[rev-vdW-DF2] Ir(hfac)(CO)₂* → Ir(hfac)(CO)* + CO* on Ir(111) with 7.4 Si atoms nm⁻² preadsorbed, 1.61 nm² cell, hfac: hexafluoroacetylacetonate (remark: the barrier may be too high, as the path starts above the reactants' lowest state): Ir-C bond length in the transition state (breaking bond) = 2.62 angstrom, magnitude of the imaginary vibrational wavenumber at the saddle point, slab kept rigid = 152 1/cm, net charge on the adsorbate at the saddle point (Bader partitioning) = -2.62 e, zero-point vibrational energy correction to the forward reaction barrier = -0.06 eV